Ge on In's site next to Zn on In's site in bixbyite In2O3 (Ia-3) (charge +1, spin 1/2, on the In site with 6 O at a mean 2.18 Å and the In site with 6 O at a mean 2.19 Å, about C1 symmetry, nucleus: O with 1 Zn at 2.19 Å and 3 In at 2.26 to 2.43 Å, with the most spin) was studied in r2SCAN on HSE06 geometries (remark: a lower, rearranged state exists; in a test radical the isotropic part was over 25% off the all-electron value), where its Fermi contact hyperfine coupling a_iso of ¹⁷O equals -76.1 MHz and its ¹⁷O anisotropic HFCC A_aniso (A∥ = A_iso + 2A_aniso) equals -82.3 MHz.
Within PBEsol on HSE06 geometries, Ta on Hf's site next to Zr on Hf's site in HfO2 (Pca21) (charge -1, spin 1, about C1 symmetry, nucleus: O with 2 Hf at 2.08 to 2.09 Å and 1 Ta at 2.12 Å, 2.12 Å from the atom with the most spin) (remark: the electron may be partly the host's own) is found to have a Fermi contact hyperfine coupling a_iso of ¹⁷O of 3.48 MHz, a ¹⁷O anisotropic HFCC A_aniso (A∥ = A_iso + 2A_aniso) of 1.02 MHz, a ¹⁷O quadrupolar coupling constant CQ of 1.93 MHz and a ∫(ρ↑ − ρ↓) dV over the atom's Voronoi cell of 0.063 electrons.
Within HSE06, an Ag-for-Ti substitution (AgTi) in tetragonal SrTiO₃ (charge 0, spin 1/2, about C1 symmetry, nucleus: O with 1 Ti at 1.85 Å, 1 Ag at 2.11 Å and 2 Sr at 2.58 to 2.64 Å, 2.11 Å from the atom with the most spin) (remark: this charge is never the stable one; some of the distortion may be the host's own) is found to have a Fermi contact hyperfine coupling a_iso of ¹⁷O of -84.0 MHz, a ¹⁷O anisotropic HFCC A_aniso (A∥ = A_iso + 2A_aniso) of -30.6 MHz, a ¹⁷O quadrupolar coupling constant CQ of -4.49 MHz, a nuclear quadrupole coupling asymmetry η of 0.05, a ∫(ρ↑ − ρ↓) dV over the atom's Voronoi cell of 0.186 electrons and a site-projected net spin of s character (PAW sphere) of 0.011 electrons.
Within HSE06, Mg on Al's site next to Zn on Al's site in alpha-Al2O3 (R-3c) (charge 0, spin 1, about C1 symmetry, nucleus: O with 2 Al at 1.84 to 1.93 Å, 1 Mg at 1.99 Å and 1 Zn at 2.24 Å, with the most spin) is found to have a Fermi contact hyperfine coupling a_iso of ¹⁷O of -18.8 MHz, a ¹⁷O anisotropic HFCC A_aniso (A∥ = A_iso + 2A_aniso) of -52.9 MHz, a ¹⁷O quadrupolar coupling constant CQ of -12.4 MHz, a nuclear quadrupole coupling asymmetry η of 0.07, a ∫(ρ↑ − ρ↓) dV over the atom's Voronoi cell of 0.663 electrons and a site-projected net spin of s character (PAW sphere) of 0.010 electrons.
Within DD-PBE0 on HSE06 geometries, the O-Cl pair (Oᵢ–Cl_O) in baddeleyite (ZrO₂) (charge -2, spin 1/2, on the O site with 3 Zr at a mean 2.09 Å, about C1 symmetry, nucleus: O with 4 Zr at 2.13 to 2.23 Å, 2.16 Å from the atom with the most spin) is found to have a Fermi contact hyperfine coupling a_iso of ¹⁷O of 1.23 MHz, a ¹⁷O anisotropic HFCC A_aniso (A∥ = A_iso + 2A_aniso) of -2.95 MHz, a ¹⁷O quadrupolar coupling constant CQ of -0.92 MHz and a ∫(ρ↑ − ρ↓) dV over the atom's Voronoi cell of 0.038 electrons.
Ta on Hf's site next to interstitial H in HfZrO4 (Pc) (polar orthorhombic phase, Hf and Zr in alternate (001) planes, charge -1, spin 1/2, about C1 symmetry, nucleus: O with 1 Ta at 2.12 Å, 2 Zr at 2.19 to 2.23 Å and 1 Hf at 2.26 Å, 2.12 Å from the atom with the most spin) was studied in PBEsol on HSE06 geometries, where its Fermi contact hyperfine coupling a_iso of ¹⁷O equals 1.01 MHz, its ¹⁷O anisotropic HFCC A_aniso (A∥ = A_iso + 2A_aniso) equals -4.23 MHz, its ¹⁷O quadrupolar coupling constant CQ equals 1.63 MHz and its ∫(ρ↑ − ρ↓) dV over the atom's Voronoi cell equals 0.038 electrons.
Al on Y's site next to N on O's site in cubic Y2O3 (Ia-3) (charge +2, spin 1/2, on the Y site with 6 O at a mean 2.28 Å, about C1 symmetry, nucleus: O with 1 Al at 1.81 Å and 3 Y at 2.30 to 2.45 Å, 2.73 Å from the atom with the most spin) was studied in PBEsol on HSE06 geometries, where its Fermi contact hyperfine coupling a_iso of ¹⁷O equals -3.87 MHz, its ¹⁷O anisotropic HFCC A_aniso (A∥ = A_iso + 2A_aniso) equals -2.81 MHz, its ¹⁷O quadrupolar coupling constant CQ equals -1.83 MHz and its ∫(ρ↑ − ρ↓) dV over the atom's Voronoi cell equals 0.017 electrons.
The vacancy-La pair (VO–LaHf) in hafnon (HfSiO₄) (charge 0, spin 1/2, about Cs symmetry, nucleus: O with 1 Si at 1.64 Å and 2 Hf at 2.11 to 2.32 Å, 3.29 Å from the atom with the most spin, mean of 2 alike) was studied in DD-PBE0 on HSE06 geometries (remark: this charge is never the stable one), where its Fermi contact hyperfine coupling a_iso of ¹⁷O equals -4.77 MHz, its ¹⁷O anisotropic HFCC A_aniso (A∥ = A_iso + 2A_aniso) equals -1.83 MHz and its ∫(ρ↑ − ρ↓) dV over the atom's Voronoi cell equals 0.021 electrons.